Calculated properties

## tetragonal YSnAs2 (P4/mmm)
PBEsol results
remark: doubtful: the cell and its end members may not have kept one structure
ΔE_mix vs. Fm-3m SnAs and Fm-3m YAs: 101.9 meV atom⁻¹